Calculated properties

Q: What does r2SCAN+U give for CoScO3 [Pnma]?
A: The electron effective mass along a is 1.4 mₑ, the electron effective mass along the c axis is 1.4 mₑ and the m_e*[010] is 4.2 mₑ.

Task: estimate the r²SCAN result for Ho2NiGe6 [Amm2].
Answer: electric field gradient V_zz at Ni -3.05 ×10²¹ V/m², Ni quadrupolar asymmetry parameter η_Q 0.36, magnitude of C_Q(Ni) 11.9 MHz and highest NQR transition frequency for Ni 6.09 MHz

Task: estimate the r²SCAN result for Sr2AgIn6 [C2/m].
Answer: mean atoms-in-molecules (AIM) basin volume for Sr 21.4 Å^3, mean atoms-in-molecules (AIM) basin volume for Ag 25.3 Å^3 and mean atoms-in-molecules (AIM) basin volume for In 29.9 Å^3

Q: What does r²SCAN give for Ta2VRh [Ama2]?
A: The unscreened free-carrier plasma energy ħω_p is 3.52 eV, the lowest plasmon energy is 10.68 eV, the Q_LSP (−ε′/ε″) at 633 nm is 0.10, the solar absorptance at zero transmittance is 34 %, the T_vis of a 10 nm film is 11 % and the spectral width of the hyperbolic regime is 0.00 eV.